With r²SCAN, we obtain for rhombohedral La3Si2 (R-3) a calculated energy band gap of 0.00 eV.

Calculations on the orthorhombic In18MoN20 (110) surface (Pmn21) with r²SCAN yield a specific surface energy of 1.53 J/m².

With HSE, we obtain for monoclinic BaPbCo2Fe2F12 (Cc) a largest atomic magnetic moment of 3.42 Bohr magnetons, a saturation magnetization of 0.08 T and an energy by which FM order is favored over the best competing order of -40 meV per magnetic atom.

Calculations on NaBaSnTaO6 (F-43m) with HSE yield an average volume per atom of 13.1 Å³/atom.

Calculations on ZnAlON (P21/c) with r²SCAN yield a net magnetic moment μ of 0.00 μ_B/atom.

With r2SCAN+rVV10, we obtain for tetragonal Rb2TeO2F4 (I4/mmm) an average volume per atom of 17.9 Å³/atom.

Calculations on the κ-Co3AlC (111) surface with r²SCAN yield a specific surface energy of 2.39 J/m².

With r2SCAN+rVV10, we obtain for orthorhombic BaLaYSnOS (Cmcm) a formation energy of -2.05 eV atom⁻¹.

Calculations on SmUN2 (R-3m) with r²SCAN (remark: 4f moments left out) yield a largest atomic magnetic moment of 1.59 Bohr magnetons, a saturation magnetization of 0.00 T, a modulus of the electron spin polarization P(E_F) of 0.00 % and an energy by which FM order is favored over the best competing order of -38 meV per magnetic atom.

Calculations on cubic Hf3ZrCN3 (Pm-3m) with r²SCAN yield a ρ_calc of 11.85 g/cm^3, a signed distance to the hull of all other phases (positive above) of 25 meV/atom, a cohesive energy per atom of 7.59 eV atom⁻¹ and a DOS at E_F of 0.27 per eV per atom.

Calculations on the cubic TaFeRu2 (110) surface (Fm-3m) (slab: large) with r²SCAN yield a hydrogen adsorption energy calculated with the r²SCAN functional of -0.85 eV.

With r2SCAN+rVV10, we obtain for triclinic NiSnF8 (P-1) a ρ_calc of 4.51 g/cm^3, a signed distance to the hull of all other phases (positive above) of 21 meV/atom and a cohesive energy per atom of 3.67 eV atom⁻¹.